Computed values

r²SCAN run on CaC2 (C2/m, No. 12) finished: Bader volume averaged over Ca sites = 13.0 Å^3, Bader volume averaged over C sites = 17.4 Å^3
r²SCAN run on Cs3Y2(NH2)9 (R-3c) finished: Bader volume averaged over Cs sites = 36.6 Å^3, Bader volume averaged over Y sites = 13.3 Å^3, Bader volume averaged over N sites = 19.4 Å^3, Bader volume averaged over H sites = 4.4 Å^3
r²SCAN run on HfFe4B4 (P42/nmc, No. 137) finished: Bader volume averaged over Hf sites = 11.9 Å^3, Bader volume averaged over Fe sites = 9.8 Å^3, Bader volume averaged over B sites = 8.0 Å^3
r2SCAN+U run on TlBa2Cu2CmO7 (Pmm2, No. 25) finished: Bader volume averaged over Tl sites = 19.7 Å^3, Bader volume averaged over Ba sites = 22.2 Å^3, Bader volume averaged over Cu sites = 10.1 Å^3, Bader basin volume averaged over Cm sites = 15.9 Å^3, Bader volume averaged over O sites = 13.0 Å^3
r²SCAN run on Mg3PdAu4 (P4/mmm, No. 123) finished: Bader volume averaged over Mg sites = 5.6 Å^3, Bader volume averaged over Pd sites = 17.9 Å^3, Bader volume averaged over Au sites = 25.3 Å^3
r2SCAN+rVV10 run on Y8Au3Te4Se (R-3m, No. 166) finished: Bader volume averaged over Y sites = 16.4 Å^3, Bader volume averaged over Au sites = 37.3 Å^3, Bader volume averaged over Te sites = 39.9 Å^3, Bader volume averaged over Se sites = 33.0 Å^3
r2SCAN+rVV10 run on K2PbZn2S4 (C2/m) finished: Bader volume averaged over K sites = 21.8 Å^3, Bader volume averaged over Pb sites = 23.5 Å^3, Bader volume averaged over Zn sites = 13.0 Å^3, Bader volume averaged over S sites = 31.6 Å^3
r2SCAN+rVV10 run on Ba5SiBi2 (Pnma, No. 62) finished: Bader volume averaged over Ba sites = 33.1 Å^3, Bader volume averaged over Si sites = 49.0 Å^3, Bader volume averaged over Bi sites = 59.7 Å^3
r2SCAN+rVV10 run on ordered FrGa0.5Al0.5Se2 (C2, No. 5) finished: Bader volume averaged over Fr sites = 44.1 Å^3, Bader volume averaged over Ga sites = 14.0 Å^3, Bader volume averaged over Al sites = 6.0 Å^3, Bader volume averaged over Se sites = 41.7 Å^3
r²SCAN run on NiAgIn4 (P4/mmm, No. 123) finished: Bader volume averaged over Ni sites = 16.4 Å^3, Bader volume averaged over Ag sites = 22.6 Å^3, Bader volume averaged over In sites = 22.7 Å^3
r²SCAN run on Mg2Cu3Ge2 (C2/m, No. 12) finished: Bader volume averaged over Mg sites = 6.2 Å^3, Bader volume averaged over Cu sites = 16.5 Å^3, Bader volume averaged over Ge sites = 23.4 Å^3
r²SCAN run on Ba3Pd7In2 (R-3m) finished: Bader volume averaged over Ba sites = 24.8 Å^3, Bader volume averaged over Pd sites = 21.7 Å^3, Bader volume averaged over In sites = 18.3 Å^3
r²SCAN run on LaZn2Al2 (I4/mmm, No. 139) finished: Bader volume averaged over La sites = 23.4 Å^3, Bader volume averaged over Zn sites = 21.8 Å^3, Bader volume averaged over Al sites = 16.8 Å^3
r2SCAN+rVV10 run on Rb2PdI2Cl2 (Pmm2, No. 25) finished: Bader volume averaged over Rb sites = 28.0 Å^3, Bader volume averaged over Pd sites = 24.3 Å^3, Bader volume averaged over I sites = 47.6 Å^3, Bader volume averaged over Cl sites = 32.7 Å^3
r²SCAN run on Li2TiOS2 (P21/c) finished: Bader volume averaged over Li sites = 3.8 Å^3, Bader volume averaged over Ti sites = 9.1 Å^3, Bader volume averaged over O sites = 16.7 Å^3, Bader volume averaged over S sites = 34.0 Å^3
r²SCAN run on Cr2VS4 (C2/m, No. 12) finished: Bader volume averaged over Cr sites = 9.4 Å^3, Bader volume averaged over V sites = 10.4 Å^3, Bader volume averaged over S sites = 22.0 Å^3
r²SCAN run on TiPdZn (P63/mmc, No. 194) finished: Bader volume averaged over Ti sites = 11.0 Å^3, Bader volume averaged over Pd sites = 19.8 Å^3, Bader volume averaged over Zn sites = 13.5 Å^3
r2SCAN+U run on RbCe2Br8 (P-1, No. 2) finished: Bader volume averaged over Rb sites = 30.9 Å^3, Bader volume averaged over Ce sites = 19.5 Å^3, Bader volume averaged over Br sites = 40.1 Å^3
r²SCAN run on LaY(PO4)2 (P-3m1, No. 164) finished: Bader volume averaged over La sites = 18.6 Å^3, Bader volume averaged over Y sites = 13.0 Å^3, Bader volume averaged over P sites = 2.7 Å^3, Bader volume averaged over O sites = 16.3 Å^3
r²SCAN run on Li3NdSb2 (P-3m1, No. 164) finished: Bader volume averaged over Li sites = 3.9 Å^3, Bader volume averaged over Nd sites = 22.4 Å^3, Bader volume averaged over Sb sites = 50.1 Å^3
r2SCAN+rVV10 run on C14H11N3O4 (P21) finished: Bader volume averaged over C sites = 9.9 Å^3, Bader volume averaged over H sites = 5.4 Å^3, Bader volume averaged over O sites = 17.1 Å^3, Bader volume averaged over N sites = 11.7 Å^3
r²SCAN run on PuZn2 (Fd-3m, No. 227) finished: Bader volume averaged over Pu sites = 22.4 Å^3, Bader volume averaged over Zn sites = 17.0 Å^3
r²SCAN run on AlTaO4 (C2/m, No. 12) finished: Bader volume averaged over Al sites = 3.2 Å^3, Bader volume averaged over Ta sites = 9.6 Å^3, Bader volume averaged over O sites = 14.2 Å^3
r²SCAN run on LuHO (F-43m, No. 216) finished: Bader volume averaged over Lu sites = 12.2 Å^3, Bader volume averaged over O sites = 13.9 Å^3, Bader volume averaged over H sites = 7.9 Å^3